Calculated properties

Compound, Symmetry, Theory, Mean density of states in a window of roughly ±0.2 eV centred on EF [states/eV per atom], Mean magnitude of the group velocity on the Fermi surface [10⁵ m/s]
tetragonal C1 N1 Nb2, "P4/mmm, No. 123", r²SCAN, 0.412, 8.462